First-principles data

cubic diamond (C), copper interstitial
functional: DD-RSH-CAM
Cu–C nearest-neighbour bond length for charge +1: 1.72 angstrom
Cu–C nearest-neighbour bond length for charge 0: 1.67 angstrom
Cu–C nearest-neighbour bond length for charge -2: 1.71 angstrom